Calculated properties

[r2SCAN] O interstitial defect in amorphous InGaZnO4, charge -2, as an oxide ion, with O bonded to Ga at 1.90 Å, Zn at 1.96 Å, Zn at 1.98 Å (remark: a learned potential made the glass): harmonic wavenumber of the highest localised defect vibration (host immobilised) = 545 cm⁻¹, Bader charge on that O atom = -1.30 e
[optB88-vdW//r2SCAN+rVV10] amorphous Si3N4 with 4.3 NH2 and 4.3 NH per nm², reaction N-H* + Ru(EtCp)2 → N-Ru(EtCp)* + EtCpH (Ru(EtCp)2 = bis(ethylcyclopentadienyl)ruthenium) at a full inhibitor layer of pivalic acid (bound by tBuCOOH + NH2* → C5H9O2* + NH3; 3.4 per nm²), less one molecule per cell,, 1.16 nm² cell (remark: not checked against measurements; its edge-sharing tetrahedra may be unusually reactive; one patch of a glass that a learned potential made; the slab has a lower form): reaction energy from the separated reactants to the adsorbed products = 2.38 eV, ΔE_rxn (separated reactants → separated products) = 2.00 eV
[HSE06 (partly with r2SCAN force constants) + T-matrix and Boltzmann transport] 4H-silicon carbide, gallium at the carbon position (Ga_C), 4H, C(h) site, charge state +2, 3 unpaired electrons, free-carrier scattering neglected, defect concentration 1×10²⁰ cm⁻³ (remark: the same calculation in r2SCAN missed its lab check on dopants that give free carriers; the defect's scattering is probably a little low; leaves out scattering by the defect's spin or reorientation; from a small supercell, whose images affect the defect strongly): average phonon-defect scattering rate at 2 THz due to force-constant changes only = 0.29 ns⁻¹, average phonon-defect scattering rate at 3 THz due to force-constant changes only = 1.5 ns⁻¹, average phonon-defect scattering rate at 4 THz due to force-constant changes only = 5.6 ns⁻¹, average phonon-defect scattering rate at 6 THz due to force-constant changes only = 160 ns⁻¹, average phonon-defect scattering rate at 8 THz due to force-constant changes only = 140 ns⁻¹, average phonon-defect scattering rate at 12 THz due to force-constant changes only = 110 ns⁻¹
[HSE06 ΔSCF on r2SCAN+rVV10 geometries] amorphous Al2O3 surface at a coverage of 7.2 OH per nm², In atom (bonded to 3 C, and to O of the surface) of intact adsorbed InMe3, adsorbed at an areal density of 0.90/nm² (remark: not checked against measurements; one small patch, and a learned potential made the glass; the surface is metastable, as it has a lower form; at best metastable, as a reacted form is lower; a bond of the surface opens): BE(In 3d5/2) − BE(In 3d5/2, In bonded to 3 C in gaseous InMe3) = -2.00 eV
[r2SCAN ΔSCF on r2SCAN+rVV10 geometries] α-cristobalite SiO2(101) with 4.9 single silanols per nm², Ge atom (bonded to 2 Cl, and to O of the surface) of intact adsorbed GeCl2, coverage 0.61 per nm² (remark: not checked against measurements; a 3p hole stands in for the 3d one): Ge 3d5/2 chemical shift referenced to the germanium atom bonded to 2 Cl in the free GeCl2 molecule = -1.17 eV, initial-state component of the Ge 3d5/2 binding energy shift with respect to Ge coordinated by 2 Cl atoms in gaseous GeCl2 = -0.36 eV, Ge 3d5/2 core-level shift minus its initial-state part, relative to Ge bonded to 2 Cl in gas-phase GeCl2 = -0.81 eV
[ωB97M-V//ωB97X-D3(BJ)] Sn⁺ production in the gas phase through e⁻ + SnBr → Sn⁺ + Br + 2e⁻ (remark: not checked against measurements): thermochemical onset at 0 K = 10.32 eV
[r2SCAN+rVV10] a-HfO2 with a surface OH coverage of 6.7 per nm², reaction APTES → C9H22NO3Si* + H* (by N-H scission; APTES = (3-aminopropyl)triethoxysilane), A = 1.19 nm² per cell (remark: an unconfirmed saddle; one patch of a glass that a learned potential made): Bader net atomic charge of the reacting Hf at the saddle point = 2.71 e, Bader net atomic charge of the reacting O at the saddle point = -1.26 e, Bader net atomic charge of the reacting N at the saddle point = -1.30 e, Bader net atomic charge of the reacting H at the saddle point = 0.60 e
[r2SCAN-D4//ωB97X-D3(BJ)] the gas-phase dissociative ionization e⁻ + MoSCl4 → MoSCl3 + Cl⁺ + 2 e⁻ (remark: not checked against measurements): thermochemical onset at 0 K = 15.44 eV
[harmonic transition-state theory on rev-vdW-DF2] step NbI5* + Si* → NbI4* + SiI* on NbSi2(10-12) with Si termination (remark: this method missed its lab check on barriers; only an estimate, as no saddle converged): 200 °C forward rate constant per site at unit coverages, log10(k/s⁻¹) = 6.4, 300 °C forward rate constant per site at unit coverages, log10(k/s⁻¹) = 7.5, 400 °C forward rate constant per site at unit coverages, log10(k/s⁻¹) = 8.3
[DD-PBE0 on HSE06 geometries] diamond cubic silicon (space group Fd-3m, No. 227), manganese on a lattice site (Mn_Si), charge -2, spin 5/2, about Td symmetry, nucleus: Mn with 4 Si at 2.43 to 2.44 Å, part of the defect and with the most spin: spin density integrated over the atom's Voronoi cell = 4.299 electrons
[PBE0-D3(BJ)] gas-phase reaction Ag(hfac)(C2Me2) → Ag(hfac) + butyne, C2Me2: 2-butyne, butyne: 2-butyne, hfac: hexafluoroacetylacetonato (remark: not checked against measurements): bond strength as the dissociation enthalpy at T = 298 K = 118.3 kJ mol⁻¹, ΔS(298 K, 1 bar) for the reaction = 160 J/(mol K)
[harmonic transition-state theory on RPBE//rev-vdW-DF2] Si3H8* → SiH3SiH2* + SiH3* on TiSi2(021) (C49, Si-term., a < c < b) (remark: an adsorbate has partly split; further bonds break past the saddle; the reactant is unbound in this method, so this means little): base-10 logarithm of the forward reaction rate constant in s⁻¹ at 200 °C = 11.4, base-10 logarithm of the forward reaction rate constant in s⁻¹ at 300 °C = 11.7, base-10 logarithm of the forward reaction rate constant in s⁻¹ at 400 °C = 11.8
[r2SCAN+rVV10] adsorbate-free Ru(0001), band of the skeletal bend at N bonded to two C, Hf and Ru (the lower in wavenumber of 2 such; one mode per cell) at the reacting site after the step Hf(NMe2)4 → Hf(NMe2)3* + NMe2*, in-plane cell area of 1.0 nm² (remark: such values missed their lab check in r2SCAN+rVV10; the product may have lower forms): harmonic vibrational wavenumber ν̃ = 421 cm⁻¹, harmonic frequency ω of the deuterated analog (D for H) = 368 cm⁻¹
[ωB97M-V/C-PCM//B3LYP-D4] the aqueous cleavage of the Si-O bond of Si(OH)2F-OSiH3 (a cluster model of SiO2) by NH3, 3 further explicit waters, etchant at 1 mol/L, associative path (remark: this method missed its lab check): G_rel of the reactant complex (RC) at 25 °C, with the infinitely separated reactants set to zero = 15.5 kJ mol⁻¹, ΔG_TS1 relative to the sum of the isolated reactants (Si–N bond making, T = 25 °C) = 40.8 kJ mol⁻¹, ΔG of the first intermediate (adduct) vs. separated reactants at 25 °C = 22.7 kJ mol⁻¹, ΔG(separated reactants → transition state 2) for forming the Si–O bond at 25 °C = 64.8 kJ mol⁻¹, ΔG(IM2) relative to isolated reactants (adduct, T = 25 °C) = 61.1 kJ mol⁻¹, free energy of the third transition state (3 hydrogen transfers) relative to the isolated reactants at 25 °C = 101.1 kJ mol⁻¹
[PBE0-D3(BJ)] gaseous [La(tBu)3]2: shortest La-C distance, centre to ligand = 2.483 Å, upper end of the range of central La to ligand C distances = 2.821 Å, IAO charge on the central La = 0.87 e, QTAIM atomic charge q(La) at the central atom = 1.79 e, interatomic distance between the two central atoms = 3.640 Å
[PBEsol on rescaled r2SCAN geometries (VASP)] aluminum (Al) (space group Fm-3m, No. 225), Zn on Al's site at the intrinsic stacking fault on (111), referenced to the corresponding site in the bulk crystal (remark: not checked against measurements): site energy at 1.2 Å from the fault center (hexagonal stacking) = 0.008 eV, site energy at 3.5 Å from the fault center (cubic stacking) = 0.016 eV, site energy at 5.8 Å from the fault center (cubic stacking) = -0.010 eV